Computed values

BEEF-vdW on rescaled rev-vdW-DF2 geometries predicts that Mo in place of one Si atom in the top plane of the Mo/Si-terminated tetragonal MoSi2(110) surface (remark: the same calculation in rev-vdW-DF2 missed its lab check on pure metals) has a substitution energy of Mo for Si relative to bulk Mo and bulk Si of 0.62 eV and a segregation energy relative to the equivalent site 4.5 Å below the surface (negative if this site is favored) of -2.46 eV.

BEEF-vdW on rescaled rev-vdW-DF2 geometries predicts that Rh substituting for one Pd atom at a depth of 2.3 Å in Pd(111) (remark: the same calculation in rev-vdW-DF2 missed its lab check on pure metals) has a substitution energy of Rh for Pd relative to bulk Rh and bulk Pd of 0.30 eV and a segregation energy relative to the equivalent site 4.5 Å below the surface (negative if this site is favored) of 0.01 eV.

r²SCAN+rVV10 on rescaled rev-vdW-DF2 geometries gives Ir substituting for one Ru atom at a depth of 4.4 Å in Ru(10-11) (remark: the same calculation in rev-vdW-DF2 missed its lab check on pure metals) a substitution energy of Ir for Ru relative to bulk Ir and bulk Ru of -0.24 eV.